Computed values

With HSE06, we obtain for Ba2HgS5 [Pnma, orthorhombic] a calculated E_g (direct) of 2.67 eV, a calculated band gap with SOC of 2.66 eV and a calculated direct gap E_g,dir with spin-orbit coupling included of 2.66 eV.

Calculations on Ta8NbW2 [C2/m, monoclinic] with r2SCAN yield an interband ε_2 at 0.5 eV of 115, an interband ε_2 at 0.75 eV of 48, an interband ε_2 at 1 eV of 22, an interband ε_2 at 1.25 eV of 13, an interband ε_2 at 1.5 eV of 12 and an interband ε_2 at 2 eV of 14.

Calculations on Sr2C2At [C2/c, monoclinic] with r2SCAN+rVV10 yield a ΔH_f of -0.64 eV/atom.

With r2SCAN, we obtain for Ru5Ga6 [Immm, orthorhombic] an unscreened Drude plasma energy of 4.28 eV, a minimum unscreened ħω_p over polarizations of 3.68 eV, a lowest plasmon energy ħω_pl of 19.98 eV, a LSPR quality factor −ε′/ε″ (λ = 633 nm) of 0.27, a solar absorptivity of the opaque material of 42 % and a visible transmittance T_vis at a film thickness of 10 nm of 33 %.

Calculations on La3RhPt2In3 [P-62m, hexagonal] with r2SCAN yield a reflectivity for light of wavelength 450 nm of 45 %, a reflectivity for light of wavelength 550 nm of 44 %, a reflectivity for light of wavelength 633 nm of 54 % and a reflectivity for light of wavelength 650 nm of 54 %.

With r2SCAN, we obtain for CaTiPt2Al [I-4m2, tetragonal] a ⟨q_Bader⟩(Ca) of 1.44 e, a ⟨q_Bader⟩(Ti) of 1.45 e, a ⟨q_Bader⟩(Pt) of -2.35 e and a ⟨q_Bader⟩(Al) of 1.82 e.

Calculations on CeRh2O5 [Pnma] with r2SCAN yield a compression modulus of 217 GPa.

Calculations on Mg8Pd2Ag [C2/m, monoclinic] with r2SCAN yield a principal EFG component V_zz at the Ag site of 3.34 ×10²¹ V/m² and an EFG asymmetry parameter η at the Ag site of 0.83.

Calculations on BaCaLaBiO6 [P-1] with r2SCAN yield a second-order elastic constant C11 of 172 GPa, a second-order elastic constant C12 of 106 GPa, a second-order elastic constant C13 of 71.7 GPa, a second-order elastic constant C22 of 178 GPa, a second-order elastic constant C23 of 84.9 GPa and a second-order elastic constant C33 of 182 GPa.

With r2SCAN, we obtain for Ta2RuAu [I4/mmm, tetragonal] (remark: metallic, and in good metals electrons carry most of the heat) a bulk-to-shear modulus ratio of 3.70, a P-wave velocity V_P of 4.45 km s⁻¹, a v_t of 1.98 km s⁻¹, an average speed of sound of 2.24 km s⁻¹, a Debye temperature of 263 K and a minimum lattice thermal conductivity κ_min of 0.73 W/m-K.

Calculations on NiFeV4O12 [C2, monoclinic] with r2SCAN+U yield a width of the fully spin-polarized energy window below the VBM of 1.38 eV and an onset of opposite-spin states above the bottom of the conduction band of 0.03 eV.

Calculations on CeNiB4 [I4/mmm, tetragonal] with r2SCAN yield a density of states at the Fermi energy of 0.69 per eV per atom.